(010) CuGaSTe surface (No. 9), film 12.0 angstroms in thickness by HSE12s => electron affinity 3.49 eV
SrGaAlSe4 (P4/nbm), (101) surface, 12.0 Å film by HSE06 => electron affinity 3.51 eV
(11-20) calcium zirconate surface (No. 161), film 11.3 angstroms in thickness by WC => electron affinity 2.06 eV
ZnBi2F12 (No. 2), two-dimensional (2D) nanosheet, N = 2 layers by r2SCAN+D3(BJ) => electron affinity 7.99 eV
SrZn2F6 (C2/m), (010) surface, 6.0 Å film by r2SCAN => electron affinity 2.19 eV
(10-10) In2AlPAs2 surface (No. 164), film 6.7 angstroms in thickness by mTASK => electron affinity 3.99 eV
InAlS2 (C2), (100) surface, 10.0 Å film by optB88-vdW => electron affinity 3.31 eV
(010) CdHgZn2Te4 surface (No. 8), film 11.1 angstroms in thickness by PBEsol+D3(BJ) => electron affinity 3.78 eV
(110) Ba2Sn3O8 surface (No. 12), film 11.4 angstroms in thickness by LDA => electron affinity 3.23 eV
(11-20) calcium nitride chloride surface (No. 194), film 5.4 angstroms in thickness by HISS => electron affinity 1.78 eV
Sn2PtSe6 (No. 162), two-dimensional (2D) nanosheet, 1L by HSE06 => electron affinity 4.44 eV
GaSe2 (No. 2), two-dimensional (2D) nanosheet, 1L by LDA => electron affinity 4.26 eV
(010) Ga2Al2PSb3 surface (No. 8), film 8.4 angstroms in thickness by r2SCAN => electron affinity 4.05 eV
Li2PbF6 (P-31m), (11-20) surface, 10.1 Å film by HSE06 => electron affinity 6.91 eV
(11-20) BeZn4S3Te2 surface (No. 160), film 3.9 angstroms in thickness by EV93 => electron affinity 2.51 eV
HfZrS3Se (C2/m), sheet, 1 layer by HSE06+D3 => electron affinity 5.08 eV